{"compound": "MoTi2S6", "system": "sheet", "method": "r2SCAN meta-GGA", "vacuum work function [eV]": 6.1}
{"compound": "MoTe2", "system": "sheet, +0.8% biaxial strain in its plane", "method": "DFT (PBEsol)", "vacuum work function [eV]": 4.5}
{"compound": "Ge2S3Te", "system": "sheet, -1.6% biaxial strain in its plane", "method": "r2SCAN meta-GGA", "vacuum work function [eV]": 5.2}
{"compound": "GeScGaTe4", "system": "sheet", "method": "r2SCAN meta-GGA", "remark": "doubtful", "vacuum work function [eV]": 5.7}